{"formula": "As1 Ba1 Be2 P1", "sg": "I4mm", "xc": "hybrid DFT (HSE06)", "volume per atom [Å3/atom]": 18.7}
{"formula": "chalcopyrite ZnSnAs2", "case": "-0.8% strain applied along the [001] axis", "xc": "hybrid DFT (HSE06)", "remark": "without LO-TO splitting", "top zone-centre optical mode [cm-1]": 236}
{"formula": "TiO2(B)", "sg": "C2/m", "expt.": "TiO2 (anatase, I41/amd): smallest direct gap = 3.5 eV", "xc": "hybrid DFT (HSE06)", "computed Eg^dir [eV]": 4.548}
{"formula": "Mo1 V7", "sg": "I4/mmm", "xc": "PET-OMat-S (machine-learned potential)", "compression modulus [GPa]": 176}